- FeSi₄P₄ [P1]: DFT (r2SCAN) (remark: signs depend on the cell's orientation) piezoelectric coefficient d31 0.1 pC/N, piezoelectric coefficient d32 -0.2 pC/N, piezoelectric coefficient d33 0.6 pC/N, piezoelectric coefficient d34 1.3 pC/N, piezoelectric coefficient d35 -0.8 pC/N, piezoelectric coefficient d36 0.3 pC/N
- bismuth orthosilicate [I4̄3d], holes in the valence band: r²SCAN+SOC thermoelectric power at 900 K and a carrier density of 1e+18 cm⁻³ 748 μV K⁻¹, thermoelectric power at 900 K and a carrier density of 1e+19 cm⁻³ 550 μV K⁻¹, thermoelectric power at 900 K and a carrier density of 1e+20 cm⁻³ 352 μV K⁻¹, thermoelectric power at 900 K and a carrier density of 1e+21 cm⁻³ 159 μV K⁻¹
- ordered BeSn₀.₅Ge₀.₅As₂ [I4̄], mobile electrons: HSE06+SOC (PF/τ)_max (300 K, abs(S) ≥ 100 μV/K) 9.1 ×10¹⁰ W/(m K² s), (PF/τ)_max (600 K, abs(S) ≥ 100 μV/K) 36 ×10¹⁰ W/(m K² s)
- strontium copper oxide SrCu₃O₄ [Cmmm], temp. 300 K: DFT (r2SCAN) median heat-carrier speed in the most thermally conductive direction 2.8 km/s, median relaxation time τ of the heat carriers in the direction of maximum thermal conductivity 3.1 ps